Calculated properties

We ran DFT (PBE) on a freestanding sheet of SnZrS4 (biaxially strained in plane by -0.5%) (remark: doubtful: the gap is so narrow that the bands may be inverted) and found that its electron effective mass m* is 0.37 m₀.
We ran RPBE on rock-salt HfC (Fm-3m) (remark: without LO-TO splitting) and found that its highest optical phonon frequency at Γ is 418 cm⁻¹.